First-principles data

With DFT (r2SCAN), we obtain for NaPtPS2O2 in Ima2 (remark: doubtful) a hole effective mass mh* harmonically averaged over directions of 2.776 m0.